DFT results

crystal  symmetry  functional  result  experiment
MgHgC2O6  R-3  MACE-MPA-0 (machine-learned potential)  GH 26.81 GPa; isotropic Young's modulus in the Voigt–Reuss–Hill (VRH) scheme 73.63 GPa; single-crystal elastic constant C11 173.4 GPa; single-crystal elastic constant C12 93.08 GPa; single-crystal elastic constant C13 61.19 GPa; single-crystal elastic constant C33 121.2 GPa  -
cubic perovskite SnPbO3  -  MACE-MPA-0 (machine-learned potential)  GH 76.28 GPa; isotropic Young's modulus in the Voigt–Reuss–Hill (VRH) scheme 195.3 GPa; single-crystal elastic constant C11 258.2 GPa; single-crystal elastic constant C12 93.35 GPa; single-crystal elastic constant C44 72.43 GPa  -
ordered Cs0.5K0.5Au  P4/mmm  PBE  GH 6.50 GPa; isotropic Young's modulus in the Voigt–Reuss–Hill (VRH) scheme 16.66 GPa; single-crystal elastic constant C11 22.00 GPa; single-crystal elastic constant C12 7.12 GPa; single-crystal elastic constant C13 9.83 GPa  -
Hf2GeSiSe2  P-4m2  PBEsol  GH 82.32 GPa; isotropic Young's modulus in the Voigt–Reuss–Hill (VRH) scheme 202.0 GPa; single-crystal elastic constant C11 222.7 GPa; single-crystal elastic constant C12 76.24 GPa; single-crystal elastic constant C13 84.67 GPa; single-crystal elastic constant C33 177.6 GPa  -
ordered In0.5Sc0.5N  P3m1  PBEsol  GH 46.87 GPa; isotropic Young's modulus in the Voigt–Reuss–Hill (VRH) scheme 126.4 GPa; single-crystal elastic constant C11 224.5 GPa; single-crystal elastic constant C12 124.1 GPa; single-crystal elastic constant C13 106.7 GPa  -
Fe5Ni  P-3m1  EAM (force field)  GH 34.43 GPa; isotropic Young's modulus in the Voigt–Reuss–Hill (VRH) scheme 94.15 GPa; single-crystal elastic constant C11 213.1 GPa; single-crystal elastic constant C12 86.91 GPa; single-crystal elastic constant C13 56.98 GPa; single-crystal elastic constant C33 235.6 GPa  -
CdCaPF  P4/nmm  optB88-vdW  GH 29.48 GPa; isotropic Young's modulus in the Voigt–Reuss–Hill (VRH) scheme 76.53 GPa; single-crystal elastic constant C11 132.3 GPa; single-crystal elastic constant C12 33.15 GPa; single-crystal elastic constant C13 41.24 GPa  -
ST12 C  -  MACE-MPA-0 (machine-learned potential)  GH 445.9 GPa; isotropic Young's modulus in the Voigt–Reuss–Hill (VRH) scheme 1001 GPa; structural energy difference relative to the P63/mmc form 941.0 meV per atom; ν (Hill average) 0.122; empirically predicted hardness HV 67.33 GPa; vL (polycrystal) 16.88 km s⁻¹  C (diamond, Fd-3m): shear modulus 536 GPa (Voigt average of single-crystal constants), Young's modulus 1000 GPa, Poisson's ratio 0.07 (298 K), Vickers hardness 10000 kgf/mm² (CVD diamond), longitudinal speed of sound 18.6 km/s